Computed values

rhombohedral CrFe₅Pt (space group R3m, rhombohedral)
functional: SevenNet-l3i5 (machine-learned potential)
formation enthalpy: -0.03 eV atom⁻¹

tetragonal La₂AgPtGa₄Al₈ (space group I4/mmm, tetragonal)
functional: GGA-PBEsol
formation enthalpy: -0.54 eV atom⁻¹

monoclinic Ir₂Ge₃ (space group C2/c, monoclinic)
functional: GGA-PBEsol
formation enthalpy: -0.29 eV atom⁻¹

tetragonal ZrGe₄SiN₈ (space group I4̄, tetragonal)
functional: PET-OMat-S (machine-learned potential)
formation enthalpy: -0.36 eV atom⁻¹

IrCo11 (space group P-62m)
functional: r²SCAN
formation enthalpy: 0.00 eV atom⁻¹

monoclinic C₁₄H₂₀CuF₁₂N₂O₂ (space group P2/c, monoclinic)
functional: SevenNet-l3i5+D3(BJ) (machine-learned potential)
formation enthalpy: -0.72 eV atom⁻¹

Al2AgAuO4 (space group P-6m2)
functional: GGA-PBEsol
formation enthalpy: -2.02 eV atom⁻¹

cubic HfPdNiAl (space group F4̄3m, cubic)
functional: DFT-LDA
formation enthalpy: -0.73 eV atom⁻¹

Nb7Ru (space group Im-3m)
functional: MACE-MPA-0 (machine-learned potential)
formation enthalpy: -0.14 eV atom⁻¹

tetragonal MnPd₃PtNi₃ (space group P4̄m2, tetragonal)
functional: r²SCAN
remark: doubtful
formation enthalpy: -0.13 eV atom⁻¹

tetragonal SnC₉Si₂ (space group P4̄m2, tetragonal)
functional: vdW-DF-cx
remark: doubtful: it includes the strain energy of another functional's geometry
formation enthalpy: 0.72 eV atom⁻¹

Ba2MnZnO2SeS (space group P3m1)
functional: r²SCAN
formation enthalpy: -2.05 eV atom⁻¹